Simulation summary

Calculations on an O atom (bonded to 1 In and 2 Ga; to 2 In and 2 Ga without the defect; 2.34 Å from the defect) at interstitial H (charge -1; as a hydroxyl; nearest metals Zn at 2.2 Å, Zn at 2.3 Å, Ga at 2.4 Å, In at 2.7 Å and In at 3.0 Å) in am-InGaZnO4 with r2SCAN (remark: such values missed their lab check; a learned potential made the glass; it may ionize in a larger cell; metals trap two of the electrons, and in HSE06 such forms are almost never as stable as charge +1; includes a lasting rearrangement of the glass; the sign means little, as η is near 1) yield a C_Q (e²qQ/h) of ¹⁷O of 4.06 MHz and a quadrupolar asymmetry of 0.91.